First-principles data

Formula & Symmetry & Case & Method & Remark & Result \\
\hline
hexagonal Ru & No. 194 & pair of hydrogen interstitials, 96-site supercell, 2.25 Å apart, sharing 3 host neighbours, each H beside 6 Ru & r²SCAN & not checked against measurements & binding energy (positive if they attract) -0.033 eV \\
one Rh atom on free-standing monolayer h-BN with a 21.8° tilt boundary of pentagons and heptagons, with N-N bonds & - & - & rev-vdW-DF2 on r2SCAN+rVV10 geometries & the same calculation in r2SCAN+rVV10 missed its lab check; the highest hop lies on one face, not in the crossing & energy relative to the free atom (at the transition state for passing through) -0.39 eV; energy relative to an adatom on the pristine sheet (at the transition state for passing through) 0.94 eV \\
rhombohedral-stacked MoSe$_2$ bilayer in the AbA BcB configuration & - & under a vertical pressure of 0.5 GPa, sites lettered from the bottom, anions in capitals & HSE06 on r2SCAN+rVV10 geometries & not checked against measurements & calculated band gap 1.70 eV \\
Zr-doped polar orthorhombic (Pca2_1) HfO$_2$ with Zr on 50% of cation sites, the dopants filling adjacent cation planes normal to the polar phase's c axis in turn & - & stress-free, Hf16Zr16O64 cell, uniform polarization reversal with the polar and spacer layers swapping roles & r2SCAN+rVV10 & this method missed its lab check; another path to the same state is lower; real films switch at far lower fields & intrinsic coercive field from the path's steepest slope (forward) 17.0 MV/cm; intrinsic coercive field from the path's steepest slope (backward) 16.9 MV/cm \\